Within DD-RSH-CAM with spin-orbit coupling, matlockite (PbClF) is found to have a calculated excess of the least direct gap over the band gap by DD-RSH-CAM of 0.12 eV.

ScInS3 in Cmc21, No. 36 was studied in DD-RSH-CAM with spin-orbit coupling, where its calculated excess of the least direct gap over the band gap by DD-RSH-CAM equals 0.08 eV.

Within DD-RSH-CAM with spin-orbit coupling, MgHgZn2S4 in I-4, No. 82 is found to have a calculated excess of the least direct gap over the band gap by DD-RSH-CAM of 0.00 eV.

chalcopyrite CuAlSe2 was studied in DD-RSH-CAM with spin-orbit coupling, where its calculated excess of the least direct gap over the band gap by DD-RSH-CAM equals 0.00 eV.

Within DD-RSH-CAM with spin-orbit coupling, Ga2Se3 in P21/m is found to have a calculated excess of the least direct gap over the band gap by DD-RSH-CAM of 0.00 eV.

chalcopyrite CuGaTe2 was studied in DD-RSH-CAM with spin-orbit coupling, where its calculated excess of the least direct gap over the band gap by DD-RSH-CAM equals 0.00 eV.

Al2SiTe in I-42d, No. 122 was studied in DD-RSH-CAM with spin-orbit coupling, where its calculated excess of the least direct gap over the band gap by DD-RSH-CAM equals 0.00 eV.

Within DD-RSH-CAM with spin-orbit coupling, K2Ag2SnSe4 in P2/c is found to have a calculated excess of the least direct gap over the band gap by DD-RSH-CAM of 0.00 eV.

defect stannite ZnGa2Se4 in I-42m was studied in DD-RSH-CAM with spin-orbit coupling, where its calculated excess of the least direct gap over the band gap by DD-RSH-CAM equals 0.00 eV.

Within DD-RSH-CAM with spin-orbit coupling, Sc2H3As3O9 in Pnma, No. 62 is found to have a calculated excess of the least direct gap over the band gap by DD-RSH-CAM of 0.00 eV.

Within DD-RSH-CAM with spin-orbit coupling, Zn2GeO4 in Pnma, No. 62 is found to have a calculated excess of the least direct gap over the band gap by DD-RSH-CAM of 0.00 eV.

Within DD-RSH-CAM with spin-orbit coupling, ZnGaSbTe in R3m is found to have a calculated excess of the least direct gap over the band gap by DD-RSH-CAM of 0.00 eV.

HfTi3O8 in P-1, No. 2 was studied in DD-RSH-CAM with spin-orbit coupling, where its calculated excess of the least direct gap over the band gap by DD-RSH-CAM equals 0.08 eV.

BaV2O6 in C222, No. 21 was studied in DD-RSH-CAM with spin-orbit coupling, where its calculated excess of the least direct gap over the band gap by DD-RSH-CAM equals 0.06 eV.

Within DD-RSH-CAM with spin-orbit coupling, BaAg2SnS4 in I222, No. 23 is found to have a calculated excess of the least direct gap over the band gap by DD-RSH-CAM of 0.63 eV.

Within DD-RSH-CAM with spin-orbit coupling, BiS2 in C2/m is found to have a calculated excess of the least direct gap over the band gap by DD-RSH-CAM of 0.00 eV.

Within DD-RSH-CAM with spin-orbit coupling, CdZn3Se4 in I-42m is found to have a calculated excess of the least direct gap over the band gap by DD-RSH-CAM of 0.00 eV.

Within DD-RSH-CAM with spin-orbit coupling, chalcopyrite MgGeAs2 is found to have a calculated excess of the least direct gap over the band gap by DD-RSH-CAM of 0.00 eV.

Within DD-RSH-CAM with spin-orbit coupling, TlO(OH) in Pmn21 is found to have a calculated excess of the least direct gap over the band gap by DD-RSH-CAM of 0.01 eV.

Within DD-RSH-CAM, NaV3O8 in P21/m, No. 11 is found to have a calculated excess of the least direct gap over the band gap by DD-RSH-CAM of 0.20 eV.

SrSn3S4 in Pm was studied in DD-RSH-CAM with spin-orbit coupling, where its calculated excess of the least direct gap over the band gap by DD-RSH-CAM equals 0.09 eV.

calcite CaCO3 in R-3c was studied in DD-RSH-CAM, where its calculated excess of the least direct gap over the band gap by DD-RSH-CAM equals 0.30 eV.

Ba2SiTe4 in P21/m, No. 11 was studied in DD-RSH-CAM with spin-orbit coupling, where its calculated excess of the least direct gap over the band gap by DD-RSH-CAM equals 0.06 eV.

Ag2BeSnS4 in I-4, No. 82 was studied in DD-RSH-CAM with spin-orbit coupling, where its calculated excess of the least direct gap over the band gap by DD-RSH-CAM equals 0.00 eV.

Ag2HgSiTe2S2 in C2 was studied in DD-RSH-CAM with spin-orbit coupling, where its calculated excess of the least direct gap over the band gap by DD-RSH-CAM equals 0.02 eV.

KBiS2 in R-3m, No. 166 was studied in DD-RSH-CAM with spin-orbit coupling, where its calculated excess of the least direct gap over the band gap by DD-RSH-CAM equals 0.34 eV.

GaAlSb2 in R3m was studied in DD-RSH-CAM with spin-orbit coupling, where its calculated excess of the least direct gap over the band gap by DD-RSH-CAM equals 0.00 eV.

Na3GeTe3 in P21/c was studied in DD-RSH-CAM with spin-orbit coupling, where its calculated excess of the least direct gap over the band gap by DD-RSH-CAM equals 0.00 eV.

Hg3ZnS4 in P-43m, No. 215 was studied in DD-RSH-CAM with spin-orbit coupling, where its calculated excess of the least direct gap over the band gap by DD-RSH-CAM equals 0.00 eV.

Within DD-RSH-CAM with spin-orbit coupling, InAsSe in Pbam, No. 55 is found to have a calculated excess of the least direct gap over the band gap by DD-RSH-CAM of 0.14 eV.

Within DD-RSH-CAM with spin-orbit coupling, α-MoO3 is found to have a calculated excess of the least direct gap over the band gap by DD-RSH-CAM of 1.05 eV.

Within DD-RSH-CAM with spin-orbit coupling, MoSb2O6 in P-1, No. 2 is found to have a calculated excess of the least direct gap over the band gap by DD-RSH-CAM of 0.00 eV.